Calculated properties

We ran LAK on r²SCAN geometries on a Zn atom (bonded to 4 O; 3.66 Å from the defect) at interstitial H (charge -1; as a hydroxyl; nearest metals Zn at 2.2 Å, Zn at 2.7 Å, In at 2.7 Å, Zn at 2.7 Å and Zn at 2.8 Å) in amorphous In-Ga-Zn oxide (In:Ga:Zn = 1:1:4) (remark: such values missed their lab check; a learned potential made the glass; it may ionize in a larger cell; metals trap two of the electrons, and in HSE06 such forms are almost never as stable as charge +1) and found that its ⁶⁷Zn quadrupole coupling constant (C_Q) is -25.4 MHz.
We ran transition-state theory on r²SCAN+rVV10 on the reaction Si-O + HF → Si-F + H-O of one molecule with one Si-O bond in Si<sub>42</sub>C<sub>10</sub>O<sub>64</sub> model of amorphous silicon oxycarbide containing 9 at.% carbon and no hydrogen (one representative site, d(Si–O) = 1.63 Å, ∠Si–O–Si = 134°, attacked Si bound to 4 O, leaving O to 2 Si) (remark: not checked against measurements; the glass is a bond-switching model; the attacked bond doesn't fully break; no tunnelling or back reaction) and found that its base-10 logarithm of the ZPE-inclusive rate prefactor in s⁻¹ at 900 °C is 12.8.
We ran HSE06 on interstitial W in monoclinic HfO2 in P21/c (charge +3, spin 1/2, about C1 symmetry, nucleus: O with 1 W at 2.03 Å and 3 Hf at 2.14 to 2.22 Å, 2.03 Å from the atom with the most spin) and found that its smallest-magnitude principal value of the ¹⁷O hyperfine tensor is 2.90 MHz, its ¹⁷O principal hyperfine coupling constant (middle by magnitude) is 6.16 MHz, its principal component of A(¹⁷O) with the largest absolute value is -9.13 MHz and its core correction A<sub>1c</sub> to the ¹⁷O Fermi-contact hyperfine coupling is 1.69 MHz.
When an Al atom (bonded to 3 Cl, and to O of the surface) of intact adsorbed Al2Cl6 on hydroxylated α-cristobalite SiO<sub>2</sub>(101) (single silanols, 4.9 OH/nm²) (areal coverage of 0.61 per square nanometer) is calculated with HSE06 ΔSCF on r²SCAN+rVV10 geometries (remark: not checked against measurements; partly dissociated, with a bond stretched by over 18%; at best metastable, as a reacted form is lower), the Al 2p3/2 core-level shift with respect to Al bound to 4 Cl atoms in gaseous Al<sub>2</sub>Cl<sub>6</sub> is -0.95 eV.
We ran CCSD(T)//PBE0-D3(BJ) on the gas-phase reaction Si(NMe2)3(OH) → Si(NMe2)2(OH) + NMe2 (remark: not checked against measurements) and found that its bond dissociation enthalpy (BDE) at 298 K is 420.2 kJ/mol.
When an O atom (neighbours In at 2.03 Å (which has 4 O), In at 2.07 Å (5 O), In at 2.18 Å (6 O); 3.32 Å from the defect) at an O vacancy (charge +1; the missing O was bonded to 2 In and 2 Zn; nearest metals In at 1.9 Å, In at 2.2 Å, Zn at 2.4 Å, Zn at 3.1 Å and Zn at 3.6 Å) in amorphous InGaZnO4 of low density (5.53 g/cm³) is calculated with HSE06 on r²SCAN geometries (remark: not checked against measurements; a learned potential made the glass; this form is never the stable one in HSE06), the isotropic component of the ¹⁷O hyperfine tensor is -17.6 MHz, the smallest-magnitude principal value of the ¹⁷O hyperfine tensor is -7.8 MHz, the intermediate-magnitude ¹⁷O A-tensor principal component is -8.4 MHz and the principal value of A(¹⁷O) with the largest magnitude is -36.5 MHz.
We ran r²SCAN+rVV10 on isopropoxodimethylaluminium adsorbed on a full inhibitor layer of aniline (bound by aniline → C6H6N* + ½ H2; 2.0 per nm²), less one molecule per cell, on pristine W(110) (slab cell with a surface area of 1.48 nm²) and found that its shortest adsorbate–surface Al–W distance (Al of the adsorbate, W of the surface) is 2.78 angstrom, its shortest adsorbate–surface O–W distance (O of the adsorbate, W of the surface) is 2.16 angstrom and its h(Al) of the precursor above the uppermost heavy atom of the unperturbed layer is -0.1 angstrom.
We ran optB88-vdW//rev-vdW-DF2 on the surface reaction TaBr<sub>2</sub>* + H* → TaBr* + HBr* on the Si-terminated TaSi<sub>2</sub>(10-12) surface (remark: the same calculation in rev-vdW-DF2 missed its lab check) and found that its activation energy relative to the separately adsorbed reactants is 1.55 eV.